When monoclinic TaNb$_4$Pt in P2$_1$/m is calculated with r2SCAN, the intensity reflection coefficient at 450 nm is 57 %, the intensity reflection coefficient at 550 nm is 64 %, the intensity reflection coefficient at 633 nm is 67 % and the intensity reflection coefficient at 650 nm is 67 %.
When Nb6VCr in I4/mmm is calculated with r2SCAN, the intensity reflection coefficient at 450 nm is 57 %, the intensity reflection coefficient at 550 nm is 62 %, the intensity reflection coefficient at 633 nm is 61 % and the intensity reflection coefficient at 650 nm is 61 %.